When MgZnO2 (Pmc21) with Ce on 12.5% of the Mg sites (2.6×10²¹ cm⁻³) (ordered alloy, periodic array of neutral dopants, at the undoped r2SCAN lattice, no spin-orbit coupling) is calculated with DFT (r2SCAN) (remark: the same calculation in HSE06 missed its lab check), the a-axis optical mass m*_opt (undoped host, rigid bands, same electron concentration) is 0.591 mₑ, the electron optical effective mass along b from the rigid bands of the pristine host at equal carrier density is 0.612 mₑ and the free-carrier optical mass for light polarised along c (rigid-band host, equal electron concentration) is 0.599 mₑ.